DFT results

The reaction Sn-O-H* + AlMe3 → Sn-O-AlMe2* + CH4 (next cycle's ligand exchange; following O-H* + SnCl4 → O-SnCl3* + HCl and then O-SnCl3* + H2O → O-SnCl2(OH)* + HCl and then O-SnCl2(OH)* + H2O → O-SnCl(OH)2* + HCl and then O-SnCl(OH)2* + H2O → O-Sn(OH)3* + HCl; the grafted Sn is bonded to one O and one OH of the surface) on α-cristobalite SiO2(101) slab with 4.9 single Si–OH groups per square nanometer of surface (1.63 nm² cell) was studied in HSE06-D3(BJ)//r²SCAN+rVV10 (remark: not checked against measurements; the starting surface has a lower form), where its adsorption energy before reaction (negative if bound) equals -1.35 eV, its reaction energy (from the separated reactants to the separated products) equals -2.42 eV, its reaction energy (from the separated reactants to the separated products, at the best site found) equals -2.53 eV, its reaction energy (from the separated reactants to the adsorbed products, before desorption) equals -2.64 eV and its desorption energy of the gaseous product equals 0.22 eV.
Within HSE06 hybrid DFT, the N–Hf complex (NO–HfGe) in alpha-quartz germania in P3_121 (in its lowest form at each charge) (remark: the supercell may bias an open shell's anisotropy; not checked against measurements) is found to have a slope of the formation energy with tensile biaxial strain in the (001) plane (charge +1, Fermi level at the valence band top) of -43 meV/%, a slope of the formation energy with tensile strain under uniaxial stress along [100] (charge +1, Fermi level at the valence band top, minimum over orientations) of -71 meV/% and a slope of the formation energy with tensile strain under uniaxial stress along [100] (charge +1, Fermi level at the valence band top, maximum over orientations) of 42 meV/%.
Within ωB97M-V/SMD//B3LYP-D4, the first transition state in the aqueous cleavage of the Si-O bond of SiH(GeH3)2-OH (a cluster model of SiGe) by acid hydrolysis with H3O⁺ (3 further explicit waters, etchant at 1 mol/L, associative path; at this point: Si-O forms and H transfer) is found to have a Si-O Wiberg bond order (bond to the leaving group) of 0.52, an intrinsic atomic orbital charge on the central Si of 0.68 e, an intrinsic atomic orbital charge on the leaving O of -0.75 e and a Si-O Wiberg bond order (forming bond) of 0.18.
Within r2SCAN meta-GGA, a Ga atom (bonded to 4 O; 3.27 Å from the defect) at an O vacancy (charge 0; the missing O was bonded to 3 Ga; nearest metals Ga at 1.6 Å, Ga at 2.5 Å, Zn at 2.6 Å, Ga at 2.6 Å and Ga at 3.3 Å) in amorphous In-Ga-Zn oxide (In:Ga:Zn = 1:3:2) (remark: not checked against measurements; a learned potential made the glass; with the core hole its sign may differ) is found to have an initial-state Ga 1s binding-energy shift (relative to its element's mean in the defect-free film) of 0.16 eV and an initial-state Ga 1s binding-energy shift (relative to the same atom without the defect) of -0.10 eV.
Within HSE06 hybrid DFT, H at an interstitial site in amorphous In-W oxide (In:W = 14:1 at. ratio) (mean over sites) (remark: a learned potential made the glass; not checked against measurements) is found to have a lowest single-hop barrier (charge +1, the proton moves to another O) of 0.60 eV.
Within TASK, an O vacancy in the interfacial region of orthorhombic HfO2(100) on amorphous SiO2 (4.5 Å into the orthorhombic HfO2 from interface 2, at a site bonded to 3 Hf) (remark: one site in one model; shallow levels aren't counted) is found to have a stable charge with the Fermi level at the VBM of orthorhombic HfO2 of 2 e and a stable charge with the Fermi level at the CBM of orthorhombic HfO2 of -2 e.
Within DD-RSH-CAM, substitutional Li on the Sc site (LiSc) in cubic scandia in Ia-3 (on the 8a site with 6 O neighbours at a mean 2.12 Å) is found to have a distance from the Li atom to its nearest neighbour, O (charge +3) of 1.94 Å, a displacement of the Li atom from the lattice site (charge +3) of 0.94 Å, a distance from the Li atom to its nearest neighbour, O (charge +2) of 1.91 Å, a displacement of the Li atom from the lattice site (charge +2) of 0.79 Å, a distance from the Li atom to its nearest neighbour, O (charge -1) of 1.99 Å and a displacement of the Li atom from the lattice site (charge -1) of 0.26 Å.
Within r²SCAN on r²SCAN+rVV10 geometries, an F atom (bonded to C, and to Al of the surface; F-C 1.50 Å, F-surface Al 1.95 Å) of intact adsorbed hexafluoroacetylacetone (enol) on bare AlN(10-10) surface (coverage 1.08 per nm²) (remark: at best metastable, as a reacted form is lower) is found to have a Bader charge of F (ground state) of -0.69 e, a Bader charge of F (with the core hole, counting its charge) of -0.01 e and an adsorbate's gain of Bader electrons with the core hole (which overstates the charge transfer) of 0.15.